Simulation summary

Calculations on monoclinic RbOH (P2_1/m) with r2SCAN yield a mh* (∥ b) of 1.3 m_0, a hole effective mass at 4 degrees from the crystallographic a direction of 3.4 m_0 and a m* of holes at 4° from the normal to (001) of 18 m_0.

With r2SCAN, we obtain for monoclinic Ti2TaPd8 (C2/m) an interband ε2 at 3 eV of 26 and an interband ε2 at 5 eV of 8.1.

Calculations on Cd3AsI2Cl (Pm) with r2SCAN+rVV10 yield a magnitude of e²qQ/h at the Cl site of 17.4 MHz and a highest ν_NQR(Cl) of 8.76 MHz.

With r2SCAN, we obtain for Ce2CoGe (P21/m) an enthalpy of formation of -0.6 eV atom⁻¹.

Calculations on triclinic C10H16ClN3O3 (P-1) with r2SCAN+rVV10 yield a C 2p electron count per atom (filled states) of 2.8, an occupied C 2p band center relative to the valence band maximum of -5.52 eV, a H 1s electron count per atom (filled states) of 0.6, an occupied H 1s band center relative to the valence band maximum of -6.19 eV, an O 2p electron count per atom (filled states) of 4.6 and an occupied O 2p band center relative to the valence band maximum of -4.12 eV.

With r2SCAN, we obtain for orthorhombic SrIrGa4 (Pmma) a reflectivity for light of wavelength 450 nm of 58 %, a reflectivity for light of wavelength 550 nm of 57 %, a reflectivity for light of wavelength 633 nm of 55 % and a reflectivity for light of wavelength 650 nm of 55 %.

Calculations on orthorhombic SrPt5Sb2 (Immm) with r2SCAN yield a Sr-4d N(EF) per eV per Sr atom of 0.28, a Pt-5d N(EF) per eV per Pt atom of 0.62, a Sb-5s N(EF) per eV per Sb atom of 0.059 and a Sb-5p N(EF) per eV per Sb atom of 0.56.

With r2SCAN+U, we obtain for monoclinic CoV2O6·4H2O (C2/c) a H 1s electron count per atom (filled states) of 0.4 and an occupied H 1s band center relative to the valence band maximum of -7.35 eV.

With r2SCAN+rVV10, we obtain for KNbS3 (P21/m) a distance between the nearest niobium and sulfur atoms of 2.21 angstrom and a distance between the nearest potassium and sulfur atoms of 3.25 angstrom.

Calculations on triclinic C12H12Cl3N2Sb (P-1) with r2SCAN+SOC yield a valence-band spin splitting of 0.00 meV, a spin-splitting parameter α of the valence band of 0.00 eV Å, a conduction band spin-splitting energy of 0.00 meV and a linear spin-splitting coefficient of the conduction band of 0.00 eV Å.

With HSE06, we obtain for monoclinic WH2Br6 (C2/c) a size of the largest magnetic moment inside any tungsten atomic sphere of 1.27 μB.

Calculations on orthorhombic Rb2MnFeCl6 (Immm) with r2SCAN+U+rVV10 yield a Vzz(Rb) of -0.26 ×10²¹ V/m², an asymmetry parameter η of the Rb EFG tensor of 0.34, a magnitude of e²qQ/h at the Rb site of 0.831 MHz, a highest ν_NQR(Rb) of 0.423 MHz, a Vzz(Mn) of -0.68 ×10²¹ V/m² and an asymmetry parameter η of the Mn EFG tensor of 0.07.

Calculations on monoclinic Tl3AgU2S6 (C2/m) with HSE06 yield a calculated direct band gap of 2.15 eV.

With r2SCAN+U, we obtain for ZnNiVO(PO4)2 (Pnma) a mh* (∥ b) of 3.4 m_0.

With r2SCAN+U, we obtain for orthorhombic Mn3O2(BO3) (Pbam) a second-order elastic constant C44 of 25.5 GPa, a second-order elastic constant C55 of 38.4 GPa and a second-order elastic constant C66 of 85.9 GPa.

Calculations on tetragonal Mo5NiIr4 (P4/mmm) with r2SCAN yield a magnetic moment of 0.1 μB/atom.

With r2SCAN, we obtain for tetragonal PtAg4Zn5 (P4/mmm) a Re εr at 633 nm wavelength of -13 and a dielectric loss factor ε″ at 633 nm wavelength of 9.4.

Calculations on Ti2FeRu2Rh3B2 (Pbam) with r2SCAN yield a distance between the nearest ruthenium and boron atoms of 2.13 angstrom, a distance between the nearest rhodium and boron atoms of 2.16 angstrom, a distance between the nearest titanium and boron atoms of 2.53 angstrom and a distance between the nearest iron and rhodium atoms of 2.54 angstrom.

Calculations on rhombohedral Sr3Rh7Ga2 (R-3m) with r2SCAN yield a mean Sr Bader volume of 17.0 Å³, a mean Rh Bader volume of 20.1 Å³ and a mean Ga Bader volume of 13.2 Å³.

Calculations on hexagonal CeNi2Al3 (P6/mmm) with r2SCAN yield a bare conduction-electron plasma energy Ep of 3.43 eV, a smallest eigenvalue of the unscreened plasma frequency tensor of 3.10 eV, a position of the lowest plasmon resonance of 15.54 eV, a plasmonic FOM (−Re ε/Im ε) at 633 nm of 0.01, a solar energy absorption of an opaque layer of 44 % and a luminous transmittance of a 10 nm thick film of 33 %.

Calculations on orthorhombic Sc2ZrNiAu2Al3 (Amm2) with r2SCAN yield a Sc-3d N(EF) per eV per Sc atom of 0.85, a Zr-4d N(EF) per eV per Zr atom of 1.06, a Ni-3d N(EF) per eV per Ni atom of 0.28, an Au-5d N(EF) per eV per Au atom of 0.099 and an Al-3p N(EF) per eV per Al atom of 0.39.

Calculations on Sr11Os4O24 (C2/c) with r2SCAN yield a distance between the nearest osmium and oxygen atoms of 1.85 angstrom and a distance between the nearest strontium and oxygen atoms of 2.37 angstrom.

Calculations on monoclinic Pd3Pt4In (C2/m) with r2SCAN yield a Pd 4d electron count per atom (filled states) of 9.3, a Pd 4d-band center vs. EF (occupied states) of -2.70 eV, a Pt 5d electron count per atom (filled states) of 9.0, a Pt 5d-band center vs. EF (occupied states) of -2.97 eV, an In 5s electron count per atom (filled states) of 1.1 and an In 5s-band center vs. EF (occupied states) of -6.92 eV.

With HSE06, we obtain for orthorhombic Rb2Co2RhS4 (Fmmm) a calculated direct band gap of 1.63 eV.

Calculations on triclinic Bi2O(SeO4)2 (P-1) with r2SCAN yield an electron density-of-states effective mass of 2.7 m_0, a conduction-band effective DOS at 300 K of 1.1e+20 per cm³, a CB1–CB2 separation of 0.23 eV, an effective mass of holes of 6.6 m_0, a density-of-states mass md* for holes of 5.0 m_0 and a valence-band effective DOS at 300 K of 2.8e+20 per cm³.

With r2SCAN, we obtain for Y4SiSe3 (Cmmm) an interband ε2 at 3 eV of 6.1 and an interband ε2 at 5 eV of 6.5.

With r2SCAN, we obtain for hexagonal Gd3Mg3PtGe2 (P-62m) a N(EF) of 0.42 per eV per atom.

With r2SCAN+rVV10 shifted to the HSE06 gap, we obtain for tetragonal AgMg2GaTe4 (I-42m) a RI (long-wavelength limit) of 2.58, an ε_inf of 6.65, a refractive index at a wavelength of 589 nm of 2.92, a long-wavelength birefringence of 0.039, an optical birefringence at 589 nm of 0.046 and a photon energy at which the direct absorption coefficient reaches 1 μm⁻¹ of 2.27 eV.

Calculations on Ti2CrIr2AuAl2 (P-4m2) with r2SCAN yield a Ti 3d electron count per atom (filled states) of 2.9, a Ti 3d-band center vs. EF (occupied states) of -2.68 eV, a Cr 3d electron count per atom (filled states) of 5.2, a Cr 3d-band center vs. EF (occupied states) of -1.92 eV, an Ir 5d electron count per atom (filled states) of 8.1 and an Ir 5d-band center vs. EF (occupied states) of -3.59 eV.

Calculations on trigonal HgTc2O8 (P-3m1) with r2SCAN+rVV10 shifted to the HSE06 gap yield an ordinary-ray index of refraction at a wavelength of 589 nm of 2.28 and a refractive index along the c axis at 589 nm of 2.22.

Calculations on Ca5UN4 (C2/m) with r2SCAN shifted to the HSE06 gap yield a refractive index n at 17° from [010] (λ = 589 nm) of 2.19, a refractive index at 589 nm in a direction 32° from the a axis of 2.39 and a n at 589 nm along the indicatrix axis 41° from the crystallographic c axis of 3.03.

Calculations on tetragonal La2Ni4BiAs3 (P-4m2) with r2SCAN yield a N(EF) of 0.47 per eV per atom.